Simulation summary

DFT-HSE06 gives Mg at the In position (MgIn) (site 3 of 4) in In4Al3As2Sb5 (Cm) (sublattice concentration 1/12) (remark: doubtful: it includes the strain energy of another functional's geometry) a substitution energy E_sub of 0.21 eV.
When CdTe (F-43m) is measured, the bulk modulus is 42.1 GPa. DFT-PBEsol predicts that hexagonal CdTe has a bulk elastic modulus of 42 GPa.
SOGGA gives Ge at the Nb position (GeNb) in TlNbOF4 (C2) (sublattice concentration 1/4) (remark: doubtful: it includes the strain energy of another functional's geometry) a substitution energy E_sub of 6.16 eV.
r²SCAN+D3(BJ) predicts that a neutral S vacancy (VS) (site 5 of 5) in Zr2Sn2S7Se (Pm) (supercell size: 24 atoms) has a mean outward relaxation of the nearest neighbours around the defect of 0.145 angstrom and a largest displacement magnitude among host-lattice atoms of 0.447 angstrom.
DFT-r2SCAN gives a (11-20) slab of PtNiF2 (platinum nickel fluoride) (R-3m) (8.4 Å thick film) a maximum site-projected spin moment of 1.734 μ_B.
DFT-r2SCAN gives a (001) slab of Yb-Ni-Ga compound YbNiGa (Pnma) (3.7 Å thick film) (remark: doubtful) a density of states N(E) averaged over approximately E_F ± 0.2 eV of 2.358 states/eV per atom.
DFT (LDA) predicts that a neutral Ba vacancy (next to 7 Ag) in Ba4Ag3Cu (Pmm2) (32-atom cell) has a density of states N(E) averaged over approximately E_F ± 0.4 eV of 0.677 states/eV per atom.
BEEF-vdW gives a 2D sheet of AcTlI (actinium thallium iodide) an ionization potential of 4.20 eV.